CdZn3Te4 (R3m), (11-20) surface, 6.5 Å film by HSE06 => electron affinity 3.31 eV
CdPb4Te5, (100) surface slab, about 8 Å thick ({322} on the underlying cubic axes) by r2SCAN => electron affinity 4.02 eV
GeO4Ti (C2/m), (100) surface plane, 14.0 Å film by r2SCAN+D3(BJ) => electron affinity 4.06 eV
Pb3Se4Sn2Te (R3m), (11-20) surface plane, 4.3 Å film by r2SCAN => electron affinity 3.33 eV